Computed values

At the r²SCAN+rVV10 level, MoCl5 adsorbed on Si0.5Ge0.5(100)(2×1) at 1 ML H coverage (one H on each dimer atom) (A = 1.22 nm² per cell) (remark: one random arrangement of the alloy) shows a shortest distance from the molecule's Mo to the surface's H of 1.93 Å and a maximum relative elongation of the molecule's Mo–Cl bonds on adsorption of 5 %.